Calculated properties

formula; system; theory; remark; result
hydroxylated wurtzite ZnO(0001) (5.6 bridging OH/nm²); "surface Zn atom (bonded to 3 O, and to N of the adsorbate; 1.4 Å below the adsorbate-free surface's top heavy atom) beside intact adsorbed pyridine, adsorbed at a surface density of 0.92 × 10¹⁴ per cm²"; HSE06 ΔSCF on r2SCAN+rVV10 geometries; "the slab has an unscreened polarization field; the slab's own field lowers the top's lines by roughly 0.2 eV against the substrate's; its calibration, in a metal, may not carry over; a bond of the surface opens"; core-level Zn 2p3/2 binding energy (from the vacuum level of the adsorbate-free surface, calibrated to one measured line) 1024.44 eV
clean C54 TiSi₂(001) surface; Zn atom (bonded to 2 C, and to 2 Si and 2 Ti of the surface) of intact adsorbed ZnMe2, adsorbed at a surface density of 0.64 × 10¹⁴ per cm²; r2SCAN ΔSCF on r2SCAN+rVV10 geometries; "its lab check passed, but had no case like this; the thin slab distorts; the surface is metastable, as it has a lower form; its calibration, in a metal, may not carry over"; core-level Zn 2p3/2 binding energy (from the Fermi level, calibrated to one measured line) 1021.55 eV
Y₂O₃(111) (bixbyite, hydroxylated, bridging OH: 3.1 nm⁻²); "Zn atom (in C2H5Zn; bonded to C, and to 2 O of the surface) of the adsorbed product of the step O-H* + ZnEt2 → O-ZnEt* + C2H6, adsorbed at a surface density of 0.52 × 10¹⁴ per cm²"; r2SCAN ΔSCF on r2SCAN+rVV10 geometries; "its lab check passed, but had no case like this; its calibration, in a metal, may not carry over; the product may have lower forms"; core-level Zn 2p3/2 binding energy (from the vacuum level of the adsorbate-free surface, calibrated to one measured line) 1025.94 eV